DFT results

* 4H-CSi, S atom occupying a C lattice site, 4H structure, h site of the C sublattice, defect charge +2, scattering by free carriers omitted, mean over directions: PBEsol (partly with r2SCAN force constants) + T-matrix and Boltzmann transport (remark: the same calculation in r2SCAN missed its lab check on dopants that give free carriers; the defect's scattering is probably a little low) κ$_{lat}$(300 K) at a defect concentration of 1×10¹⁷ cm⁻³ 425 W/m·K, lattice thermal conductivity (LTC) with 1 × 10^18 defects/cm^3 at T = 300 K 421 W/m·K, κ$_L$ at 300 K with 1 × 10¹⁹ defects/cm³ 388 W/m·K, lattice thermal conductivity (LTC) with 1 × 10^20 defects/cm^3 at T = 300 K 271 W/m·K, 300 K lattice thermal conductivity at a defect density of 1E21 cm-3 135 W/m·K